{"compound": "monoclinic Fe2P2O7", "space_group": "C2/m", "method": "DFT (PBEsol)", "lowest ω_opt(Γ) (< 0 if imaginary) [cm-1]": 54.39}
{"compound": "Ta2VMo3", "space_group": "P4/mmm", "method": "DFT (PBEsol)", "lowest ω_opt(Γ) (< 0 if imaginary) [cm-1]": 66.84, "ab-plane electron-phonon resistivity at 300 K [μΩ·cm]": 5.022, "c-axis ρe-ph at 300 K [μΩ·cm]": 6.015, "total EPC strength λ": 0.293, "conduction-electron mean free path at 300 K [nm]": 13.39}
{"compound": "tetragonal Zr-Cu compound Zr3Cu2", "space_group": "I4/mmm", "system": "at 4 GPa", "method": "r2SCAN meta-GGA", "lowest ω_opt(Γ) (< 0 if imaginary) [cm-1]": 106.9}
{"compound": "rhombohedral Y2Sc2AlN5 (yttrium scandium aluminum nitride)", "space_group": "R3m", "system": "-2% strain applied along the [1-100] axis", "method": "HSE06 hybrid DFT", "lowest ω_opt(Γ) (< 0 if imaginary) [cm-1]": 104.2}
{"compound": "PdRh2Ga3", "space_group": "P4/mmm", "method": "PET-OMat-S (machine-learned potential)", "lowest ω_opt(Γ) (< 0 if imaginary) [cm-1]": 58.83}
{"compound": "rhombohedral LiLuC2O6", "space_group": "R-3", "system": "+2.4% strain applied along the [0001] axis", "method": "DFT (PBEsol)", "lowest ω_opt(Γ) (< 0 if imaginary) [cm-1]": 86.07, "mean high-frequency relative permittivity": 3.034, "mean long-wavelength refractive index": 1.742, "double refraction (ne − no)": -0.233}
{"compound": "monoclinic KSnFI2", "space_group": "P2_1/m", "system": "biaxial ε∥ = -1.5%, (001) plane", "method": "SevenNet-l3i5+D3(BJ) (machine-learned potential)", "remark": "doubtful: it relaxed to a cell whose proportions differ from the given one's by over 8%", "lowest ω_opt(Γ) (< 0 if imaginary) [cm-1]": 27.84}
{"compound": "cubic Ti-Ag compound Ti3Ag", "space_group": "Pm-3n", "method": "HSE06 hybrid DFT", "lowest ω_opt(Γ) (< 0 if imaginary) [cm-1]": 128.3}